Computed values

crystal  system  theory  remark  result
aluminium nitride  Be-on-Al substitution neighboring the Al vacancy (Be<sub>Al</sub>–V<sub>Al</sub>), q = -1, S = 3/2, approximate Cs symmetry  HSE06  a state with opposed spins is lower; the ground state is unsure  summed spin population Σρ(Al) 0.02 electrons; summed spin population Σρ(Be) -0.01 electrons; summed spin population Σρ(N) 2.99 electrons
alpha-aluminum(III) oxide  Zr-on-Al substitution neighboring a Zr-on-Al substitution (Zr<sub>Al</sub>–Zr<sub>Al</sub>), charge +1, spin 1/2, about D3 symmetry  HSE06  -  summed spin population Σρ(Al) 0.02 electrons; summed spin population Σρ(O) 0.28 electrons; summed spin population Σρ(Zr) 0.70 electrons